Calculated properties

DFT (PBE) run on WMoGeSi3 (Amm2), +1% uniaxial strain along [100] finished: lattice constant a = 4.650 Å, lattice constant b = 4.596 Å, lattice constant c = 7.956 Å, density = 8.529 g/cm³, mean distance to the nearest neighbour = 2.621 Å, shortest distance from Mo to its first shell of neighbours = 2.648 Å
DFT (PBE) run on theta-CuGa₂, +1.5% strain applied along the [110] axis finished: lattice constant a = 2.876 Å, lattice constant c = 5.846 Å, density = 6.972 g/cm³, mean distance to the nearest neighbour = 2.561 Å, shortest distance from Ga to its first shell of neighbours = 2.537 Å, longest distance from Ga to its first shell of neighbours = 2.876 Å; vs observed: unstrained CuGa2 (tetragonal, P4/mmm): a = 2.83, c = 5.84 Å (cell with 3 atoms)